First-principles data

According to MVS, a neutral vacant Ti site (VTi) (site 3 of 3) in monoclinic Zr2Ti3NbN6 (Pm, No. 6) (24 atoms per supercell) has an electronic density of states near the Fermi level (within about 0.4 eV) of 0.338 states/eV per atom.
According to PBEsol, Ni9Al2Ga (P4/mmm) has a calculated bandgap energy of 0.00 eV.
At the r2SCAN level, a neutral vacant Cu site (VCu) (site 2 of 2) in monoclinic LaPd6Cu6 (C2/m, No. 12) (26 atoms per supercell) shows an average outward relaxation of the first-neighbor shell around the defect of -0.026 Å and a largest host-atom relaxation distance of 0.076 Å.
At the HSE06 level, a neutral vacant As site (VAs) (site 2 of 7) in monoclinic In2Ga2Al3As7 (Cm, No. 8) (56-atom host supercell, chemical potentials taken from the elemental phases) (remark: doubtful: it includes the strain energy of another functional's geometry) shows a defect formation enthalpy ΔHf of 2.46 eV.
According to HSE06, monoclinic YInSe3 (P2_1/m, No. 11) has a heat of formation of -1.39 eV per atom.
According to PBEsol+DMFT, a substitutional Al impurity at the Co site (AlCo) in CsCl-type ScCo (on 1 of 16 sublattice sites) has a maximum long-time d-shell magnetic moment in the paramagnetic phase of 0.268 μB and a maximum instantaneous local moment of a d shell of 1.437 μB.
At the rVV10 level, rhombohedral SrGe2P2 (R-3m, No. 166) (remark: doubtful: so small a gap may close between the k-points) shows a calculated bandgap energy of 0.03 eV.
According to PET-OMat-S (machine-learned potential), AgHg2GaS4 (I-42m) has a bulk modulus B0 of 54 GPa.
At the HSE06 level, a substitutional Pb impurity at the Sb site (PbSb) in tetragonal CdSb2 (I4_122, No. 98) (on 1 of 16 sublattice sites) shows a calculated energy gap between occupied and unoccupied states of 0.000 eV.
At the r2SCAN+SOC level, a (101)-oriented surface of tetragonal PdSe (P4_2/mmc, No. 131) (d_slab = 12.7 Å) (remark: doubtful: it includes the strain energy of another functional's geometry) shows a surface energy of 0.56 J m-2.
According to LDA+U, orthorhombic NiTi2O5 (Cmcm, No. 63) has a largest on-site spin moment of 1.699 μB.
At the r2SCAN+SOC level, hexagonal NbAu2 (P6/mmm, No. 191) shows an electronic density of states near the Fermi level (within about 0.4 eV) of 0.343 states/eV per atom.
At the SevenNet-l3i5 (machine-learned potential) level, a substitutional Al impurity at the In site (AlIn) in cubic HfRuRhIn (F-43m, No. 216) (on 1 of 8 sublattice sites) shows an energy of substitution of -0.98 eV.
According to PBEsol, a (100)-oriented surface of tetragonal BaCaLa (P4/nmm, No. 129) (d_slab = 9.8 Å) has a surface energy of 0.58 J m-2.
According to MS0, triclinic Ba3Hf3As2P4 (P-1, No. 2) (remark: doubtful: it includes the strain energy of another functional's geometry) has a heat of formation of -1.16 eV per atom.
According to r2SCAN+SOC, a (10-11)-oriented surface of rhombohedral Pd2AuBi4 (R-3m, No. 166) (d_slab = 7.8 Å) (remark: doubtful: it includes the strain energy of another functional's geometry) has a surface energy of 0.39 J m-2.
At the PBEsol level, a substitutional Mn impurity at the Ni site (MnNi) (4-fold site) in tetragonal Y2RuNi3Si4 (P-4m2, No. 115) (on 1 of 12 sublattice sites) shows an electronic density of states near the Fermi level (within about 0.4 eV) of 0.431 states/eV per atom, a degree of spin polarisation around EF of -4.17 %, a net magnetic moment of the simulation cell (spin only) of 2.194 μB and a largest on-site spin moment of 2.198 μB.
According to r2SCAN, a (100)-oriented surface of tetragonal Hg2ZnSTe2 (I-4m2, No. 119) (d_slab = 4.3 Å) has a CBM depth below vacuum of 4.06 eV.
At the r2SCAN level, a neutral vacant Se site (VSe) (6-fold site) in rhombohedral Ba3MgLa3Se8 (R-3m, No. 166) (30-atom host supercell, chemical potentials taken from the elemental phases) shows a defect formation enthalpy ΔHf of 5.26 eV.
At the HSE06 level, Rb3KAg2P2 (Pm) shows a calculated largest spacing between adjacent energy levels near the Fermi level of 1.806 eV and a calculated energy gap between occupied and unoccupied states of 1.806 eV.
At the HISS level, tetragonal Ti2V13W12 (I4/mmm, No. 139) (small pair separation) (remark: doubtful: it includes the strain energy of another functional's geometry) shows a pair binding energy (negative = bound) of -0.077 eV.
According to r2SCAN, Al2B2PSb3 (P1) has a cell volume per atom of 21.4 A^3/atom.
According to optB88-vdW, a substitutional Si impurity at the Pt site (SiPt) in B20 PtAl (dopant: Si, 12.5%) has an electronic density of states near the Fermi level (within about 0.4 eV) of 0.268 states/eV per atom.
At the SCAN+rVV10 level, a substitutional Re impurity at the Nb site (ReNb) in scheelite LaNbO4 (on 1 of 8 sublattice sites) (remark: doubtful: it includes the strain energy of another functional's geometry) shows an energy of substitution of 6.15 eV.
According to r2SCAN, orthorhombic NiGaAlO4 (Imma, No. 74) (remark: not the ground state) has an a-axis lattice constant of 5.695 Å, a lattice parameter b of 5.792 Å and a c-axis lattice parameter of 8.174 Å.
According to rVV10, a substitutional Si impurity at the Bi site (SiBi) in tellurobismuthite (Bi2Te3) (on 1 of 14 sublattice sites) has a calculated energy gap between occupied and unoccupied states of 0.000 eV.
According to HSE06, a neutral vacant Ga site (VGa) (site 3 of 4) in tetragonal La2NiGa10 (I4/mmm, No. 139) (26-atom host supercell, chemical potentials taken from the elemental phases) (remark: doubtful: it includes the strain energy of another functional's geometry) has a defect formation enthalpy ΔHf of 0.69 eV.
At the PBEsol level, Mg3HfTi2N6 (C2/m) shows a lowest zone-centre optic mode frequency (negative when imaginary) of 62.77 1/cm.
According to HSE06, In6As5Sb (P-1) has an electronic density of states near the Fermi level (within about 0.4 eV) of 0.396 states/eV per atom.
According to r2SCAN+rVV10+SOC, a (001)-oriented surface of orthorhombic Pd6Al5 (Immm, No. 71) (d_slab = 19.3 Å) has a vacuum work function of 4.85 eV.
According to r2SCAN+rVV10, a substitutional Sb impurity at the Pb site (SbPb) (site 1 of 4) in monoclinic ordered PbS0.75Te0.25 (Pm, No. 6) (on 1 of 16 sublattice sites) has an energy of substitution of 1.42 eV.
At the SOGGA level, a substitutional Ga impurity at the Sn site (GaSn) (6-fold site) in rhombohedral Pt2AuSn4 (R-3m, No. 166) (on 1 of 16 sublattice sites) shows an electronic density of states near the Fermi level (within about 0.4 eV) of 0.346 states/eV per atom.